First-principles data

γ-titanium aluminide (101) surface (space group P4/mmm)
functional: PBE
workfunction: 4.28 eV

BaBiVO6 (space group P3)
functional: r2SCAN+U
D<sub>calc</sub>: 5.81 g cm⁻³
energy above the lowest-energy combination of other phases: 150 meV/atom